First-principles data

| Crystal | System | Method | Remark | Result |
|---|---|---|---|---|
| an adlayer of NO on Al-terminated Al3Ti(110) | 1.4 nm² cell | rev-vdW-DF2 | not checked against measurements; the surface itself rearranges; at best metastable in rev-vdW-DF2 | mean adsorption energy (per adsorbate, negative for favorable adsorption) at a surface density of 2.9 nm⁻² -3.04 eV; mean adsorption energy (per adsorbate, negative for favorable adsorption) at a surface density of 5.7 nm⁻² -2.75 eV |
| Y–Hf pair (neutral atoms, isolated) | lowest-lying state found, measured from the free-atom dissociation limit | scalar-relativistic ωB97M-V | not checked against measurements | interatomic potential at 0.35 Å 9490.6 eV; interatomic potential at 0.4 Å 6502.6 eV; interatomic potential at 0.45 Å 4583.2 eV; interatomic potential at 0.5 Å 3262.3 eV; interatomic potential at 0.6 Å 1701.2 eV; interatomic potential at 0.7 Å 961.3 eV |
| gas-phase reaction Al(C2H5)2(CH3) → AlH(C2H5)(CH3) + C2H4 | - | RPBE//PBE0-D3(BJ) | the same calculation in ωB97M-V missed its lab check | ΔrH(298 K) 97.6 kJ mol⁻¹ |
| calcium-doped wurtzite ZnS (16.7% of cation sites) | no applied stress, one SQS realization with cell contents Zn40Ca8S48 | r²SCAN+rVV10 | not checked against measurements | lattice parameter a 3.918 Å; unit-cell edge c 6.267 Å |
| the second transition state in the aqueous cleavage of the Si-N bond of Si(NH2)2F-NHSiH3 (a cluster model of silicon nitride) by water (helped by H3PO4) | 3 further explicit waters, etchant at 1 mol/L, associative path; at this point: 2 H transfers | ωB97M-V/SMD//B3LYP-D4 | - | Wiberg bond order (WBO) of the silicon–nitrogen bond to the leaving group 0.81; IAO net charge q(Si) of the central atom 1.83 e; IAO charge q(N) of the leaving atom -1.17 e |
| bare Ta(110) | C atom (in C8H10O2Ru; bonded to 3 C and Ru; one of 2 alike) of the adsorbed product of the step Ru(dmbd)(CO)3 → Ru(dmbd)(CO)2* + CO* (dmbd = 2,3-dimethylbutadiene), coverage 0.81 per nm² | PBEsol ΔSCF on r²SCAN+rVV10 geometries | not checked against measurements; the product may have lower forms; a charge-transfer final state, so the main line may lie higher | core-level C 1s binding-energy shift (relative to C bonded to 3 C and Ru in gaseous Ru(dmbd)(CO)3, after adding the adsorbate-free surface's work function) -1.37 eV |
| 2nd Si-N scission intermediate (Si nitride model cluster: Si(NH2)2(OH)-NH2, etchant: HF, solvent: water) | 3 further explicit waters, etchant at 1 mol/L, associative path; at this point: adduct | B3LYP-D4/C-PCM | - | length of the Si–N bond to the leaving group 1.985 Å; Si–F bond distance (new bond) 1.718 Å; ∠(new bond, bond to LG) 179 deg |
| clean Si(100)-p(2×2) with buckled dimers | one impact of a neutral 12 eV He atom, incident along the normal, aimed at a point 0.1 Å from the middle of the widest gap between the top atoms, on a line that passes 2.00 Å from Si 1.4 Å below the top and 0.10 Å from Si 2.7 Å below the top, slab at 0 K, depths below the host's highest atom, negative above it | r²SCAN molecular dynamics | one trajectory, not a mean | rise in potential energy 79.4 fs into the simulation 2.54 eV |